Calculations on an O atom (bonded to 4 Zn; 2.63 Å from the defect) at an O vacancy holding two H (charge 0; as two H on metals; the missing O was bonded to 1 In and 3 Zn; nearest metals Zn at 1.9 Å, Zn at 2.1 Å, Zn at 2.3 Å, In at 2.6 Å and Zn at 3.1 Å) in amorphous multicomponent oxide with In, Ga and Zn cations in a mole ratio of 1:1:4 with LAK on r2SCAN geometries (remark: such values missed their lab check; a learned potential made the glass; the sign means little, as η is near 1) yield a quadrupole coupling C_Q of ¹⁷O of -2.31 MHz.
With rev-vdW-DF2, we obtain for Zn(C₂H₅)/Rh(111) (remark: this method missed its lab check) a formation energy (against Zn(s), CH4(g) and H2(g)) of 0.50 eV.
With ωB97X-D3(BJ), we obtain for gaseous SiHFI2⁻ (doublet, anion of: fluorodiiodosilane) a zero-point energy of 0.329 eV, a lowest harmonic wavenumber of 76 cm-1 and a highest harmonic wavenumber of 2145 cm-1.
With HSE06-D3(BJ)//r2SCAN+rVV10, we obtain for the reaction AlCl* + F* + SiCl4(g) → AlCl2* + SiFCl3(g) at a top Al atom (originally bonded to 3 N and 3 F) on AlN(0001), with three F for every four top Al atoms (A = 1.33 nm² per surface cell) (remark: not checked against measurements; the polar slab has an unscreened field) a reaction energy of the ligand's uptake of -0.73 eV.
Calculations on an isolated pair of neutral Mg and Rh atoms (lowest electronic state found, relative to the separate atoms) with scalar-relativistic MP2 (remark: not checked against measurements) yield an interaction energy (1.8 Å apart) of 0.689 eV, an interaction energy (2 Å apart) of -1.001 eV and an interaction energy (2.2 Å apart) of -1.536 eV.
Calculations on an H atom (neighbours Zn at 1.70 Å (which has 4 O), In at 1.82 Å (4 O); nearest O at 2.44 and 2.82 Å) at an O vacancy holding one H (charge 0; as H on metal; the missing O was bonded to 2 In, 1 Ga and 1 Zn; nearest metals In at 1.6 Å, Ga at 2.3 Å, Zn at 2.3 Å, In at 2.4 Å and Ga at 3.4 Å) in a-InGaZnO₄ cooled at a rate of 3 × 10¹² K/s with r²SCAN (remark: not checked against measurements; a learned potential made the glass; it may ionize in a larger cell; this form is never the stable one in HSE06) yield an isotropic ¹H hyperfine coupling of 106 MHz, a principal ¹H hyperfine value (smallest in size) of 101 MHz, a principal ¹H hyperfine value (middle in size) of 102 MHz and a principal ¹H hyperfine value (largest in size) of 114 MHz.
Calculations on a Zn atom (bonded to 4 O; 2.40 Å from the defect) at interstitial H (charge +1; as a hydroxyl; nearest metals Zn at 2.4 Å, Zn at 2.5 Å, Zn at 2.6 Å, Zn at 2.8 Å and Zn at 2.9 Å) in amorphous multicomponent oxide with In, Ga and Zn cations in a mole ratio of 1:3:6 with r²SCAN (remark: such values missed their lab check; a learned potential made the glass; includes a lasting rearrangement of the glass) yield a quadrupole coupling C_Q of ⁶⁷Zn of 12.9 MHz and a field-gradient asymmetry η of 0.29.
With transition-state theory on HSE06-D3(BJ)//r2SCAN+rVV10 (no better than guessing on published processes), we obtain for the initial uptake of SiCl4 with no inhibitor on bare Si(100), with buckled dimers (p(2×2)) versus amorphous Al2O3 with 7.2 OH per nm² (precursor at 10 Pa) (remark: r2SCAN+rVV10 missed its lab check on sticking probabilities; first steps on ideal surfaces, not a film's selectivity; one patch of a glass that a learned potential made; the slab has a lower form; this approach missed its lab check on selectivity; uptake on Al2O3 may be too high; uptake on bare Si may be too low) a log10 of the uptake rate on bare Si over that on Al2O3 (400 °C) of -2.0, a log10 of the uptake rate on bare Si over that on Al2O3 (500 °C) of -1.9 and a log10 of the uptake rate on bare Si over that on Al2O3 (600 °C) of -1.8.
Calculations on an N atom (bonded to 2 C and Ta; one of 2 alike) of intact adsorbed Ta(NMe2)5 on bare Ru(0001) surface (coverage = 0.99/nm2) with r2SCAN ΔSCF on r2SCAN+rVV10 geometries (remark: its lab check passed, but had no case like this; at best metastable, as a reacted form is lower; the hole is probably overscreened in this small cell; a charge-transfer final state, so the main line may lie higher) yield a core-level N 1s binding energy (from the Fermi level, calibrated to one measured line) of 397.78 eV.
With r²SCAN, we obtain for an In atom (bonded to 6 O; 3.98 Å from the defect) at an O vacancy holding one H (charge +1; as H on metal; the missing O was bonded to 1 In and 2 Ga; nearest metals Ga at 2.1 Å, Ga at 2.5 Å, In at 3.1 Å, Ga at 3.2 Å and Ga at 3.6 Å) in amorphous In-Ga oxide (In:Ga = 2:1) (remark: such values missed their lab check, which had only other elements; a learned potential made the glass) a quadrupole coupling C_Q of ¹¹⁵In of 124 MHz and a field-gradient asymmetry η of 0.54.
With r2SCAN on HSE06 geometries, we obtain for Cl on C's site in C in Fd-3m (charge +2, spin 1/2, about C3v symmetry, nucleus: C with 4 C at 1.51 to 1.55 Å, 4.29 Å from the atom with the most spin, mean of 3 alike) (remark: in a test radical the isotropic part was over 25% off the all-electron value) an isotropic ¹³C hyperfine coupling a of 9.33 MHz and an axial ¹³C hyperfine coupling b (A∥ = a + 2b) of 0.42 MHz.
With r2SCAN+rVV10, we obtain for Si(100)-(2×1), with one H on each dimer atom, after adsorbing 3.4 HCl per nm² (1.18 nm² cell) (remark: a rebuilt layer, which a real surface needn't reach; from a provisional projection) a mean Cl-Si ICOHP (added Cl bonded to 1 Si) of -7.18 eV and a mean Cl-Si bond order ICOBI (added Cl bonded to 1 Si) of 0.88.